MoO(OH)2·H2O (Pc, No. 7) was studied in r2SCAN+U+rVV10, where its cell volume per atom equals 8.0 A^3/atom. Within DFT (PBE), gallium phosphite (Pm, No. 6) is found to have a ΔE_f of -1.63 eV per atom. Within r2SCAN+rVV10, Ag4Na3Te4 (P4mm, No. 99) is found to have a ΔE_f of -0.50 eV per atom. LiPN2 (I-42d) was studied in DFT (r2SCAN), where its theoretical density equals 2.95 g cm⁻³, its energy above the convex hull of competing phases equals -212 meV atom⁻¹ and its cohesive energy equals 4.60 eV per atom.